First-principles data

Rh4CoNi4 (space group I4/mmm, #139), (100) surface, 7.6 Å slab
functional: PBEsol
remark: doubtful
surface energy σ: 2.41 J m⁻²

RhTeS2 (space group R-3m, #166), (11-20) surface, 5.3 Å slab
functional: r²SCAN+D3(BJ)-ATM+SOC
remark: doubtful: it includes the strain energy of another functional's geometry
surface energy σ: 0.86 J m⁻²

Ba2TaS2Se2 (space group I4/mmm, #139), (100) surface, 7.2 Å slab
functional: HSEsol
remark: doubtful: it includes the strain energy of another functional's geometry
surface energy σ: 0.62 J m⁻²

TiTaW (space group P3m1), (11-20) surface, 11.3 Å film
functional: EAM (force field)
surface energy σ: 1.90 J m⁻²

V4Cr3 (space group Cm, #8), (010) surface, 5.8 Å slab
functional: MS-PBEl
remark: doubtful: it includes the strain energy of another functional's geometry
surface energy σ: 3.29 J m⁻²

Zn3SeTe2 (space group P63mc), (10-10) surface, 3.6 Å film
functional: HSE06
surface energy σ: 0.20 J m⁻²

CaRhZn (space group Pnma, #62), (010) surface, 4.4 Å slab
functional: PBEsol
surface energy σ: 0.93 J m⁻²

Ti3Ru2 (space group P4/mmm, #123), (110) surface, 8.6 Å slab
functional: vdW-DF-cx
remark: doubtful: it includes the strain energy of another functional's geometry
surface energy σ: 2.78 J m⁻²